First-principles data

BaSr4Au2O8 (space group #139) | r2SCAN | hole effective mass in the heaviest direction 3.49 m_0 | separation ΔE between the top valence band and the next lower band at the hole band edge 0.22 eV | minimum energy separation to the next conduction band for states near the CBM 1.28 eV | smallest energy separation to the next band among states near the valence band maximum 0.12 eV
Ba2ThPoO6 (space group #148) | r2SCAN | hole effective mass in the heaviest direction 0.66 m_0 | separation ΔE between the top valence band and the next lower band at the hole band edge 1.64 eV | minimum energy separation to the next conduction band for states near the CBM 0.26 eV | smallest energy separation to the next band among states near the valence band maximum 1.53 eV | energy of the lowest opposite-spin conduction state above the conduction band minimum 0.00 eV | depth of the highest opposite-spin valence state below the valence band maximum 0.00 eV
Pb2SnGeS4 (space group #8) | r2SCAN | hole effective mass in the heaviest direction 3.85 m_0 | separation ΔE between the top valence band and the next lower band at the hole band edge 0.59 eV | minimum energy separation to the next conduction band for states near the CBM 1.62 eV | smallest energy separation to the next band among states near the valence band maximum 0.31 eV | heaviest directional mass among electrons and holes 3.85 m_0
Na2ThSb2 (space group #164) | r2SCAN+rVV10 | hole effective mass in the heaviest direction 0.92 m_0 | separation ΔE between the top valence band and the next lower band at the hole band edge 0.00 eV | minimum energy separation to the next conduction band for states near the CBM 0.66 eV | smallest energy separation to the next band among states near the valence band maximum 0.00 eV | energy of the lowest opposite-spin conduction state above the conduction band minimum 0.00 eV | depth of the highest opposite-spin valence state below the valence band maximum 0.00 eV
rock-salt calcium selenide | r2SCAN | hole effective mass in the heaviest direction 0.773 m_0 | separation ΔE between the top valence band and the next lower band at the hole band edge 0.00 eV
Ruddlesden–Popper Cs2SnI2Cl2 | r2SCAN+rVV10 (remark: or more) | hole effective mass in the heaviest direction 50 m_0
CsAg3S2 (space group C2/m) | r2SCAN+rVV10 | hole effective mass in the heaviest direction 7.89 m_0 | separation ΔE between the top valence band and the next lower band at the hole band edge 0.23 eV | minimum energy separation to the next conduction band for states near the CBM 1.16 eV | smallest energy separation to the next band among states near the valence band maximum 0.00 eV
AsSeI (space group P21/c) | r2SCAN+rVV10 | hole effective mass in the heaviest direction 8.11 m_0 | separation ΔE between the top valence band and the next lower band at the hole band edge 0.69 eV | minimum energy separation to the next conduction band for states near the CBM 0.00 eV | smallest energy separation to the next band among states near the valence band maximum 0.15 eV
Sr2BeO3 (space group #64) | r2SCAN | hole effective mass in the heaviest direction 6.97 m_0 | separation ΔE between the top valence band and the next lower band at the hole band edge 0.12 eV | minimum energy separation to the next conduction band for states near the CBM 0.18 eV | smallest energy separation to the next band among states near the valence band maximum 0.00 eV | energy of the lowest opposite-spin conduction state above the conduction band minimum 0.00 eV | depth of the highest opposite-spin valence state below the valence band maximum 0.00 eV
NaAg3O2 (space group #72) | r2SCAN | hole effective mass in the heaviest direction 5.07 m_0 | minimum direct VB1–VB2 splitting near the VBM 0.07 eV
Hg3Se2Br2 (space group #115) | r2SCAN+rVV10 | hole effective mass in the heaviest direction 1.68 m_0 | separation ΔE between the top valence band and the next lower band at the hole band edge 0.00 eV | minimum energy separation to the next conduction band for states near the CBM 2.23 eV | smallest energy separation to the next band among states near the valence band maximum 0.00 eV | mean conduction-band effective mass parallel to the layers 0.07 m_0
Li2CdSnS4 (space group #31) | r2SCAN+rVV10 | hole effective mass in the heaviest direction 2.15 m_0 | separation ΔE between the top valence band and the next lower band at the hole band edge 0.04 eV | minimum energy separation to the next conduction band for states near the CBM 0.52 eV | smallest energy separation to the next band among states near the valence band maximum 0.00 eV
Cs2TlSbI6 (space group #225) | r2SCAN | hole effective mass in the heaviest direction 0.14 m_0 | separation ΔE between the top valence band and the next lower band at the hole band edge 1.31 eV | averaged effective mass of the heavier carrier type (electron or hole) 0.24 m_0
LuCuTe2 (space group #11) | r2SCAN+rVV10 | hole effective mass in the heaviest direction 0.43 m_0 | separation ΔE between the top valence band and the next lower band at the hole band edge 0.03 eV | minimum energy separation to the next conduction band for states near the CBM 0.00 eV | smallest energy separation to the next band among states near the valence band maximum 0.00 eV | limited electron DOS mass 1.34 m_0
aluminum antimonate (AlSbO4) (space group #109) | r2SCAN | hole effective mass in the heaviest direction 1.92 m_0 | separation ΔE between the top valence band and the next lower band at the hole band edge 0.69 eV | minimum energy separation to the next conduction band for states near the CBM 2.35 eV | smallest energy separation to the next band among states near the valence band maximum 0.61 eV | energy of the lowest opposite-spin conduction state above the conduction band minimum 0.00 eV | depth of the highest opposite-spin valence state below the valence band maximum 0.00 eV
Tl3VO4 (space group Imm2) | r2SCAN | hole effective mass in the heaviest direction 1.78 m_0 | separation ΔE between the top valence band and the next lower band at the hole band edge 1.31 eV | minimum energy separation to the next conduction band for states near the CBM 0.28 eV | smallest energy separation to the next band among states near the valence band maximum 1.03 eV | energy of the lowest opposite-spin conduction state above the conduction band minimum 0.00 eV | depth of the highest opposite-spin valence state below the valence band maximum 0.00 eV